{"formula": "AlFe2La2", "sg": "No. 127", "xc": "r2SCAN meta-GGA", "main component Vzz of the EFG tensor at La [×10²¹ V/m²]": 10.7, "quadrupole asymmetry parameter for lanthanum": 0.76, "La quadrupolar coupling magnitude [MHz]": 53.1, "highest ν_NQR(La) [MHz]": 10.7, "main component Vzz of the EFG tensor at Fe [×10²¹ V/m²]": 2.26, "quadrupole asymmetry parameter for iron": 0.69}
{"formula": "Al2Zn10Ca", "sg": "No. 69", "xc": "r2SCAN meta-GGA", "G-modulus [GPa]": 54.3, "modulus of elasticity [GPa]": 133, "Poisson's ratio": 0.23, "ρ [g cm⁻³]": 6.07, "hydrostatic bulk modulus [GPa]": 80.6, "universal elastic anisotropy index": 0.19}